DFT results

r2SCAN-L gives MgHg$_2$Cd$_2$S$_5$ (Imm2, no. 44) a theoretical bandgap of 0.8 eV.